According to r²SCAN+rVV10, perovskite-structured LaLuO3 ((001) film, -1% epitaxial strain, P21/m structure) (remark: not checked against measurements) has an effective coordination number (ECoN) of Lu of 6, a maximum deviation of lutetium from its ideal crystallographic position of 0.00 Å and a maximum deviation of oxygen from its ideal crystallographic position of 0.73 Å. According to r²SCAN+rVV10, iPrOH adsorbed on Ru(0001), with a full layer of H in fcc hollows (intact molecule, surface coverage 0.99 nm^-2) has a substrate deformation energy E_def,sub of 0.02 eV, an adsorbate deformation energy of 0.00 eV, an E_int between the deformed adsorbate and surface of -0.45 eV and a nonlocal dispersion component of E_ads of -0.30 eV. According to a collision-limit estimate on ωB97M(2)//PBE0-D3(BJ), the gas-phase reaction P(NH2)3 → P(NH2)2 + NH2 (remark: not checked against measurements) has a maximum possible log10 k∞ at 200 °C, k∞ in s⁻¹ of -19.8, a maximum possible log10 k∞ at 300 °C, k∞ in s⁻¹ of -13.1 and a maximum possible log10 k∞ at 400 °C, k∞ in s⁻¹ of -8.4. According to transition-state theory on optB88-vdW//r²SCAN+rVV10, the reaction Ru(EtCp)2 → C14H17Ru* + H* (by C-H scission, on the surface's metal atoms; Ru(EtCp)2 = bis(ethylcyclopentadienyl)ruthenium) at a full inhibitor layer of ethanol (bound by EtOH → C2H5O* + ½ H2; 6.7 per nm²) on TiN(100) (clean surface) (cell footprint 1.78 nm², gas pressure set to 10 Pa) (remark: not checked against measurements; assumes that the H is carried off; no saddle was found; other bonds change too; the products lie above the transition state; with estimated vibrations) has a log10 of the net turnover frequency in s⁻¹ at 150 °C, neglecting competing reactions of -21.3, a log10 of the net turnover frequency in s⁻¹ at 250 °C, neglecting competing reactions of -17.4 and a log10 of the net turnover frequency in s⁻¹ at 350 °C, neglecting competing reactions of -14.7. According to detailed balance with unit sticking on rev-vdW-DF2, AlH2(N(CH3)2) adsorbate on the Al/Rh-terminated (110) surface of RhAl (remark: this method missed its lab check on binding energies) has a desorption rate constant at 200 °C, log10(k/s⁻¹) of -17.2, a desorption rate constant at 300 °C, log10(k/s⁻¹) of -11.5 and a desorption rate constant at 400 °C, log10(k/s⁻¹) of -7.4. According to HSE06 + one-dimensional multiphonon theory, a pair made of an oxygen monovacancy and niobium substituting for hafnium in baddeleyite-type HfO2 (on O bonded to 3 Hf at 2.08 Å on average, magnetization 1 μB per cell at charge +2 and 0 μB per cell at charge +1) (remark: a lower electronic state was found; other routes probably dominate; depends on where the coupling is taken; such values missed their lab check badly, and real capture can be far faster) has a direct NMP electron capture cross section, 300 K, charge state +2 of 5.5e-17 cm², a direct NMP electron capture cross section, 150 K, charge state +2 of 1.5e-17 cm², a direct NMP electron capture cross section, 450 K, charge state +2 of 2e-16 cm², a direct multiphonon electron capture coefficient at 300 K for the defect in charge state +2 of 5.2e-10 cm³/s and an apparent activation energy for thermally activated electron capture, from σn(T) near 300 K, capture at charge +2 of 0.07 eV. At the HSE06 level, F added to a threefold-coordinated C atom (bonded to three Si) near the interface of SiO2 with the polar surfaces of 4H-SiC (model 3) (interface 2 (SiO2 on the carbon face, (000-1), of 4H-SiC), 0.9 Å into the 4H-SiC) (remark: one site in one model; the site was built around H, so may be tight; a lower structure may be missing; not checked against measurements) shows a passivation energy E_pass vs. F2 molecules at EF = Ev + Eg/2 of 4H-SiC (exothermic if negative) of -3.25 eV and a passivation reaction energy (negative if exothermic) from HF, releasing 1/2 H2 (Fermi level at mid-gap of 4H-SiC) of -0.35 eV. At the rev-vdW-DF2 level, the band of the symmetric Si-H stretch of SiH3 bonded to Si (one mode per cell) at the reacting site after the step Si2H6(g) → Si2H5* + H* (at an adatom and the nearest rest atom (bare Si and bare Si)) on clean Si(111)-2×2 with adatoms (cell area 1.5 nm²) (remark: the product may have lower forms) shows a band position (harmonic approximation) of 2117 cm⁻¹. According to ωB97M-V/C-PCM//B3LYP-D4, SiH2(SiH3)-Cl + H2O (aqueous Si-Cl cleavage assisted by HF, cluster model of halogen-etched Si) (3 extra explicit H2O, [etchant] = 1 M, associative pathway) (remark: this method missed its lab check; rough, as its top isn't a saddle) has a Δ‡G at 25 °C (greatest increase from the reactants or any preceding local minimum) of 40.0 kJ/mol and a log₁₀(k_TST/s⁻¹) per bond (25 °C, [etchant] = 1 M) of 5.8. At the HSE06 on r²SCAN geometries level, an In atom (bonded to 6 O; 3.73 Å from the defect) at an O vacancy holding two H (charge 0; as two H on metals; the missing O was bonded to 2 In and 1 Ga; nearest metals Ga at 1.9 Å, In at 2.1 Å, In at 2.2 Å, Ga at 3.6 Å and In at 3.7 Å) in amorphous ternary oxide containing indium and gallium in a mole ratio of 1 to 1 (remark: such values missed their lab check, which had only other elements; a learned potential made the glass) shows a ¹¹⁵In nuclear quadrupole coupling constant (C_Q) of -170 MHz. According to r²SCAN on HSE06 geometries, a nitrogen-on-aluminum antisite defect in AlN (charge +1, spin 1/2, about Cs symmetry, nucleus: Al with 4 N at 1.85 to 1.98 Å, 2.8 Å from the atom with the most spin, mean of 2 alike) (remark: the isotropic part lacks core polarization) has an isotropic hyperfine parameter a for ²⁷Al of 35.8 MHz and an axial part b of the aluminum-27 hyperfine interaction (A∥ = A_iso + 2b) of 3.30 MHz. At the transition-state theory on CCSD(T)//PBE0-D3(BJ) level, the gas-phase reaction SiHMe(OEt)2 + HF → SiMeF(OEt)2 + H2 (remark: not checked against measurements; the barrier from the reactants' complex may be much higher) shows a log10(k_obs/s⁻¹) under pseudo-first-order conditions, 100 Pa co-reactant, 200 °C of -9.9, a log10(k_obs/s⁻¹) under pseudo-first-order conditions, 100 Pa co-reactant, 300 °C of -7.7 and a log10(k_obs/s⁻¹) under pseudo-first-order conditions, 100 Pa co-reactant, 400 °C of -6.2. According to scalar-relativistic r²SCAN, a neutral Ar atom interacting with a neutral Ag atom in vacuum (in the lowest electronic state located) has a HOMO level at 0.6 Å separation of -2.12 eV, a HOMO level at 0.7 Å separation of -3.44 eV, a HOMO level at 0.8 Å separation of -3.46 eV, a HOMO level at 0.9 Å separation of -3.52 eV, a HOMO level at 1 Å separation of -3.57 eV and a HOMO level at 1.1 Å separation of -3.61 eV. At the ωB97M-V//r²SCAN+rVV10 level, acetylacetone (enol) adsorbed on Si0.5Ge0.5(100)-(2×1), with one H on each dimer atom (coverage 0.82 per nm², intact) (remark: not checked against measurements; one random arrangement of the alloy; at best metastable, as a reacted form is lower in r2SCAN+rVV10) shows a ΔE_ads (negative means binding) of -0.57 eV. According to ωB97M-V/SMD//B3LYP-D4 with no outer waters, the aqueous half-reaction [MoF3(OH)(H2O)2] + H⁺ + e⁻ ⇌ [MoF3(H2O)3] (remark: this method missed its lab check; the method's mean absolute error on like measurements is 0.49 V) has an E⁰ vs. standard hydrogen electrode of -0.05 V. At the B2GP-PLYP-D3(BJ)//ωB97X-D3(BJ) level, the gas-phase dissociative ionization e⁻ + CoCp(C2H4) → CoCp⁺ + C2H4 + 2 e⁻ (remark: not checked against measurements; spin-contaminated) shows a thermodynamic threshold energy at 0 K of 8.39 eV. At the transition-state theory on ωB97M-V//r²SCAN+rVV10 level, the reaction O-H* + SiMe3(OMe) → O-SiMe2(OMe)* + CH4 (first ligand exchange) on amorphous SiO2 with an areal OH density of 4.1 groups/nm² (1.45 nm² surface cell) (remark: r2SCAN+rVV10 missed its lab check on barriers; a higher saddle may lie on the way; one patch of a glass that a learned potential made; the reference surface relaxed to a lower form) shows a log10 k_ads→TS (k in s⁻¹) at 100 °C of -14.0, a log10 k_ads→TS (k in s⁻¹) at 200 °C of -8.5, a log10 k_ads→TS (k in s⁻¹) at 300 °C of -4.9 and a log10 k_ads→TS (k in s⁻¹) at 400 °C of -2.4. At the PBE0-D3(BJ)//ωB97X-D3(BJ) level, the gas-phase dissociative electron attachment e⁻ + ScMe2(OH) → ScMe(OH) + CH3⁻ (remark: not checked against measurements) shows a thermodynamic threshold energy at 0 K of 2.89 eV. At the HSE06 level, C on Al's site in GaAl7N8 (Cm) (an ordered alloy, on the 4b site with 4 N neighbours at a mean 1.89 Å, with the pure elements as reservoirs) (remark: not checked against measurements) shows a formation energy for EF in the middle of the band gap of 6.79 eV, an equilibrium charge state for a mid-gap Fermi level of 1 e, a defect formation energy ΔHD,q (q = +1, EF = EV) of 4.18 eV, a defect formation energy ΔHD,q (q = 0, EF = EV) of 7.94 eV and a defect formation energy ΔHD,q (q = -1, EF = EV) of 11.98 eV. At the PBE0-D3(BJ) level, gaseous Co(dmp)3 (dmp: 3-dimethylaminopropyl) (remark: a ground state's spin is unsure) shows a total dipole moment of 4.84 D, an orbital energy of the HOMO of -5.26 eV, a computed H-L gap of 4.92 eV, a zero-point vibrational correction of 1334.1 kJ/mol, a S° at T = 298 K of 634 J/(mol K) and a harmonic IR peak position of the most intense band of 2987 cm⁻¹. According to HSE06 on r²SCAN+rVV10 geometries, t-HfO2:Al (P42/nmc) with 6.25% Al on the cation sublattice and 1.56% charge-compensating V_O on the O sublattice (epitaxial constraint: polar phase (001), biaxial strain -1%, orientation of lowest energy for this phase, 1 SQS, Hf30Al2O63) (remark: not checked against measurements; the tetragonal cell is distorted, and is tetragonal only on average) has a computed electronic band gap (counting any defect levels) of 5.9 eV. According to LC-ωPBE, silicon dangling bond with two Si neighbors and one O neighbor, near the interface between Si(001) and SiO2 (1.2 Å into the Si from interface 1, total charge 0, reaction: Si• + H2O → Si-OH + H) (remark: one path at one site in one model; the released atom ends up bonded, not free; an end point may not be fully relaxed; more than one step, with one saddle converged; not checked against measurements) has a reverse barrier of 1.36 eV. At the LAK on r²SCAN geometries level, an O atom (bonded to 1 In, 1 Ga and 1 Zn at 1.82 to 2.10 Å) (the higher in coupling of 2 such) in glassy InGaZnO4 (pristine, quenched model 5) (remark: such values missed their lab check; a learned potential made the glass) shows a ¹⁷O C_Q of 5.50 MHz. According to HSE06, In,Nb-codoped polar orthorhombic HfO2 (Pca2₁) with 3.12% In and 3.12% Nb on the cation sites (relaxed lattice parameters and positions (zero stress), one Hf30InNbO64 SQS, no configurational averaging) (remark: not checked against measurements) has a VRH bulk modulus of 213 GPa and a shear modulus (Voigt–Reuss–Hill average) of 116 GPa. According to ωB97M-V/SMD//B3LYP-D4 with no outer waters, [Si(C6H4O2)(OH)3]- in aqueous media (trigonal bipyramidal, singlet, ligand bound by 2 phenolic O; ligand, in any protonation state: catecholate) has a Si charge in Knizia's intrinsic atomic orbital scheme of 1.86 e, an intrinsic atomic orbital charge on the catecholate ligand of -1.23 e, an average IAO charge per hydroxide ligand of -0.55 e and an IAO partial charge of the most positively charged hydrogen atom of 0.401 e. At the r²SCAN+rVV10 level, an adatom of Pd on free-standing monolayer 2H-MoSe2 shows a thermodynamically stable charge state with the Fermi level at mid-gap of 0.00 e. At the PBE0-D3(BJ)//ωB97X-D3(BJ) level, the gas-phase dissociative electron attachment e⁻ + CHClBrI → CHBrI + Cl⁻ (remark: not checked against measurements) shows a thermodynamic threshold energy at 0 K of -0.43 eV. According to rev-vdW-DF2 + harmonic transition-state theory, outward H diffusion at Rh(111) (the most weakly bound atom of an adsorbed layer of 10.6 H atoms/nm² (6 per cell), with the others left on the surface, from its most stable site 2.15 to 4.3 Å deep to that up to 2.15 Å deep, no tunneling) (remark: not checked against measurements) has a rate constant at 200 °C expressed as log₁₀(k/s⁻¹) of 7.3, a rate constant at 300 °C expressed as log₁₀(k/s⁻¹) of 8.2 and a rate constant at 400 °C expressed as log₁₀(k/s⁻¹) of 8.9. According to ωB97M(2)//PBE0-D3(BJ), the gas-phase reaction NbCl5(C2H4) → NbCl5 + C2H4 (remark: not checked against measurements) has a bond dissociation enthalpy at 298 K of 26.5 kJ/mol. At the PBEsol level, wurtzite-type GaN with magnesium substituted on 16.7% and zirconium on 16.7% of the cation sites ((0001)-oriented film at 0% biaxial strain, single Ga32Mg8Zr8N48 special quasirandom structure) (remark: not checked against measurements) shows a longitudinal acoustic velocity along c (open circuit) of 6.86 km/s. According to rev-vdW-DF2, the reaction Ti(N(CH3)2)3(Cp)* → Ti(CH3NCH2)(N(CH3)2)2(Cp)* + H* on Al-terminated Al3Ti(110) (remark: this method missed its lab check) has an ETS − EIS, with the adsorbed reactant as initial state of 1.22 eV and an energy of the activated complex relative to the reactant in the gas phase of 0.12 eV. According to r²SCAN+rVV10, a 1T-HfS2 bilayer in the AA (AbC AbC) configuration (stacking order: bottom → top, anions: uppercase) (remark: not checked against measurements) has an Ev(Γ) vs. top-surface vacuum level of -6.703 eV, a fraction of the VBM state localized on layer 1 from the bottom of 50 %, a fraction of the VBM state localized on layer 2 from the bottom of 50 %, a CBM energy at the M point referenced to the top-surface vacuum level of -5.152 eV, a fraction of the CBM state localized on layer 1 from the bottom of 50 % and a fraction of the CBM state localized on layer 2 from the bottom of 50 %.